Calculated properties

With r²SCAN+U, we obtain for CaFe15InSi15O48 (P1, no. 1) a K_0 of 90 GPa.

With DFT (r2SCAN), we obtain for Co2W4O11Te2 (I4/mmm, no. 139) a K_0 of 129 GPa.